In₄Ag₃Sr [P4/mmm]; r2SCAN; absorption of a small sphere in water (400 to 700 nm): 15 μm²/μm³; absorption of a small sphere in water (700 to 1350 nm): 3.1 μm²/μm³
SnNbSe2 [P63/mmc]; r2SCAN; absorption of a small sphere in water (400 to 700 nm): 15 μm²/μm³; absorption of a small sphere in water (700 to 1350 nm): 6.8 μm²/μm³